DFT-PBEsol run on CoPS (cobalt phosphosulfide) (Pmn2_1, orthorhombic), +1% uniaxial strain along [100] finished: volume per atom = 13 A^3/atom
DFT (LDA) run on ordered Mg0.2Zn0.8Se (I-4, tetragonal) finished: Debye temperature from elastic constants = 256.8 K
DFT-r2SCAN run on VRu2Cd (Fm-3m), at 10 GPa finished: volume per atom = 14 A^3/atom
DFT-r2SCAN run on Pd2AuIn4 (C2/m, monoclinic), +1.5% shear strain between [010] and [001] finished: electronic DOS in a window of about ±0.2 eV centered on the Fermi energy = 0.389 states/eV per atom, strain energy per atom = 0.518 meV per atom, shear stress component = 0.496 GPa
DFT-PBEsol run on VNbC2 (R-3m, rhombohedral) finished: volume per atom = 10 A^3/atom
optB88-vdW run on Mg2Y (I4/mmm, tetragonal) (remark: without LO-TO splitting) finished: maximum zone-center phonon frequency (no LO-TO splitting) = 203 1/cm
DFT-r2SCAN run on InTaO4 (indium tantalate) (Cmmm, orthorhombic), +3% shear strain between [010] and [100] finished: lowest Γ-point phonon frequency excluding acoustic modes (imaginary reported as negative) = 10.86 1/cm, mean high-frequency relative permittivity = 4.585, n_avg (long-wavelength limit, mean over directions) = 2.141
DFT-r2SCAN run on Zn3InAlS6 (R3, rhombohedral) finished: calculated energy band gap = 2.5 eV
DFT-r2SCAN run on RbAgSb2S4 (C2, monoclinic) finished: D_calc = 3.819 g/cm3, mean nearest-neighbor separation = 2.546 angstrom, lattice parameter a = 8.260 angstrom, b = 10.37 angstrom, cell length c = 6.804 angstrom, interaxial angle β in the conventional cell = 122.5 degrees
r2SCAN-L run on Al2TaNbO8 (Immm, orthorhombic) finished: volume per atom = 10 A^3/atom
GW (G0W0@PBE) run on ordered MgS0.5Se0.5 (R-3m, rhombohedral) finished: calculated lowest direct bandgap = 4.072 eV
DFT-PBEsol run on SrCaAl4Pt2Pb2 (Amm2, orthorhombic) finished: electronic DOS in a window of about ±0.4 eV centered on the Fermi energy = 0.347 states/eV per atom, shear modulus (VRH average) = 31.49 GPa, Young's modulus E in the Hill approximation = 82.61 GPa, highest Gamma-point phonon wavenumber of the calculated cell = 352.9 1/cm, excess enthalpy over a mechanical mixture of I4mm SrAl2PtPb and I4mm CaAl2PtPb = 4.200 meV per atom, isotropic Poisson ratio (VRH) = 0.311
DFT-r2SCAN run on Cs2LiAuF6 (I4/mmm, tetragonal), +4.5% shear strain between [110] and [001] finished: total (electronic + ionic) dielectric constant = 12
DFT-PBEsol run on Al3PSb2 (I-4m2), -4.5% biaxial strain in the (001) plane finished: volume per atom = 25 A^3/atom
DFT-PBEsol run on BaPd (P6_3/mmc, hexagonal) finished: lowest Γ-point phonon frequency excluding acoustic modes (imaginary reported as negative) = 56.35 1/cm
DFT-r2SCAN run on BaSrMg (F-43m, cubic) finished: electron mean free path (EMFP) at 300 K = 2.466 nm